Calculated properties

| Crystal | Case | Method | Remark | Result |
|---|---|---|---|---|
| thermal ALD of RuAl on Al-terminated RuAl(100) from Ru(tmm)(CO)3, then AlH3(N(CH3)3) | doses: 10 Pa for 2 s then 100 Pa for 10 s, with 5 s purges, tmm: trimethylenemethane | a mean-field microkinetic model on RPBE//rev-vdW-DF2 (worse than guessing on published processes) | this model missed its lab check; growth from the precursor alone may be false; the model has no sink for the precursor's carbon, so any that stays limits growth; some by-products' volatility is assumed; the cycles deposit an excess of the co-reactant's metal; the co-reactant alone keeps depositing its own metal | net Al GPC at 400 °C 51000 atoms/nm²; net Ru GPC at 400 °C 0.00 atoms/nm² |
| thermal ALD of Al$_{3}$Ti on Al-terminated Al$_{3}$Ti(110) using Ti(CH$_{3}$)Cl$_{3}$ followed by Al(N(CH$_{3}$)$_{2}$)3 and then H$_{2}$ | doses: 10 Pa for 2 s then 100 Pa for 10 s then 100 Pa for 10 s, with 5 s purges | a mean-field microkinetic model on rev-vdW-DF2 (worse than guessing on published processes) | this model missed its lab check; the model has no sink for the precursor's carbon, so any that stays limits growth; saturation is unsure, as dense layers rebuild the surface; self-limited growth, with solid TiC favoured | net Al GPC at 400 °C 0.35 atoms/nm²; net Ti GPC at 400 °C 0.17 atoms/nm² |
| thermal ALD cycle Co$_{2}$(CO)$_{8}$ → purge → Al(C$_{2}$H$_{5}$)$_{3}$ → purge for CoAl on the Al/Co-terminated (110) surface of CoAl | doses: 10 Pa for 2 s then 100 Pa for 10 s, with 5 s purges | a mean-field microkinetic model on rev-vdW-DF2 (worse than guessing on published processes) | this model missed its lab check; growth from the precursor alone may be false; the model has no sink for the precursor's carbon, so any that stays limits growth; by-products leave only because the model's crowding weakens their binding; unlimited, CVD-like growth from an endless supply of gas, off the film's composition, with solid C favoured | net Al GPC at 100 °C 0.00 atoms/nm²; net Co GPC at 100 °C 6.6 atoms/nm²; net Al GPC at 200 °C 6.5 atoms/nm²; net Co GPC at 200 °C 5800 atoms/nm²; net Al GPC at 300 °C 940 atoms/nm²; net Co GPC at 300 °C 170000 atoms/nm² |